First-principles data

When the Fe-Sn compound Fe5Sn (C2/m) is calculated with r2SCAN + spin-orbit coupling, the orbital magnetic moment of tin with spins along [102] is 0.005 Bohr magnetons.

We ran r2SCAN with HSE06 band edges on a Nb dopant on a Zr site in Ag2Zr(SeO3)2F2 (Cmce) (remark: further charges may be stable) and found that its ZPL energy for hole capture by the -1 charge state is 2.29 eV.

We ran r2SCAN + spin-orbit coupling on ZrTiCoPd (P4mm) and found that its magnetocrystalline anisotropy constant is -0.036 MJ/m³ and its magneto-crystalline anisotropy energy E_MCA is -0.014 meV per magnetic atom.

We ran r²SCAN on AlSnS2 (R-3m) and found that its visible light transmittance of a 10 nm film is 48 %.

We ran r²SCAN on the cerium iron hydride CeFe2H6 (P6/mmm) and found that its N(E_F) is 0.11 per eV per atom and its bare electronic specific heat coefficient γ is 2.25 mJ/(mol K²).

We ran HSE06 + spin-orbit coupling on positive charge carriers (holes) in rock-salt LuN and found that its S (300 K, doping 1e+18 cm⁻³) is 448 uV/K, its S (300 K, doping 1e+19 cm⁻³) is 255 uV/K, its S (300 K, doping 1e+20 cm⁻³) is 104 uV/K and its S (300 K, doping 1e+21 cm⁻³) is 35 uV/K.

We ran r2SCAN with HSE06 band edges on a Mo dopant on a vanadium site in aluminum vanadium oxide AlVO4 (P-1) (site 2i at 0.48 0.2 0.38, in the growth that favours it most) (remark: further charges may be stable) and found that its E_form at the VBM (q = +1) is -2.55 eV.

When the Ba-Pt compound Ba4Pt (P2/m) is calculated with r2SCAN+rVV10, the mean atoms-in-molecules (AIM) basin volume for Ba is 53.7 Å³ and the mean atoms-in-molecules (AIM) basin volume for Pt is 47.1 Å³.

We ran r²SCAN on the Mg-Ni-Zn compound Mg2Ni3Zn (P6_3/mmc) and found that its hyperbolic bandwidth is 0.00 eV.

When the nickel platinum silicide Ni2PtSi (P4/mmm) is calculated with r²SCAN, the Si-site V_zz is 0.35 ×10²¹ V/m².

When paraguanajuatite (Bi2Se3) is calculated with HSE, the heat of formation is -0.4 eV atom⁻¹. In the lab, it shows a formation enthalpy of -0.291 eV/atom (298 K, high-temperature calorimetry).

When W3MoTe6Se2 (P-6m2) is calculated with r2SCAN + spin-orbit coupling, the valence-band spin splitting is 510 meV.

We ran r²SCAN on gold-197 Mössbauer spectra of Sc-Pt-Au-Zn compound Sc4Pt2AuZn (R-3m) and found that its electric quadrupole splitting at the gold nucleus is 0.15 mm/s, its Au-site V_zz is 1.41 ×10²¹ V/m² and its asymmetry parameter of the electric field gradient at Au is 0.00.

When GeO2 (I-4m2) (at 300 K) is calculated with r²SCAN, the percentage contribution of four-phonon processes to the scattering of heat-carrying phonons is 10 and the percentage contribution of tunneling to thermal conductivity is 2.

We ran r²SCAN on gold-197 Mössbauer spectra of Ni-Au-Ga compound Ni2AuGa2 (P4/mbm) and found that its electric quadrupole splitting at the gold nucleus is 0.50 mm/s, its Au-site V_zz is 4.68 ×10²¹ V/m² and its asymmetry parameter of the electric field gradient at Au is 0.00.

When AgZn2F5 (Cmcm) is calculated with r2SCAN + spin-orbit coupling, the σ/τ at zero doping and T = 900 K is 0.00017 ×10¹⁸ per Ω m s.

We ran r²SCAN on the sodium uranium plutonium sulfide Na4UPu3S8 (R-3m) and found that its mean atoms-in-molecules (AIM) basin volume for Na is 9.6 Å³, its mean atoms-in-molecules (AIM) basin volume for U is 20.9 Å³, its mean atoms-in-molecules (AIM) basin volume for Pu is 20.7 Å³ and its mean atoms-in-molecules (AIM) basin volume for S is 32.7 Å³.

When gold-197 Mössbauer spectra of Mg-Pd-Au compound Mg2PdAu (P4/mmm) is calculated with r²SCAN, the electric quadrupole splitting at the gold nucleus is -0.48 mm/s, the Au-site V_zz is -4.54 ×10²¹ V/m² and the asymmetry parameter of the electric field gradient at Au is 0.00.

When CdZnTe2(110) covered by Nb3Ge is calculated with r²SCAN, the interfacial energy is 1.05 J m-2.

We ran r²SCAN on CuAuGa (P42/mmc) and found that its Au-site V_zz is 32.3 ×10²¹ V/m² and its asymmetry parameter of the electric field gradient at Au is 0.28.

We ran HSE on a Co interstitial in a-Zn20Sn20O60 (remark: this method missed its lab check; a learned potential made the glass) and found that its standard deviation of the vertical +4 → +3 trap level above the valence band edge, taken over sites is 0.26 eV and its standard deviation of the vertical +3 → +2 trap level above the valence band edge, taken over sites is 0.22 eV.

When a bilayer with Bi2Te3 on top of InSe is calculated with r2SCAN+rVV10 with HSE06 band edges, the conduction band offset of the top layer with respect to the bottom layer is -1.073 eV.

When a Ca monovacancy in barium calcium aluminum arsenide Ba2CaAl2As4 (C2/m) is calculated with HSE (remark: further charges may be stable), the (+2/0) defect level above the top of the valence band is 0.18 eV, the (+2/0) defect level below the bottom of the conduction band is 0.66 eV, the (0/-2) defect level above the top of the valence band is 0.52 eV and the (0/-2) defect level below the bottom of the conduction band is 0.32 eV.

We ran r²SCAN on the V-Mn-Al compound VMnAl (P3m1) and found that its Curie-Weiss temperature θ_CW is -2050 K, its maximum spin-wave velocity is 91 km/s and its slowest magnon speed is 65 km/s.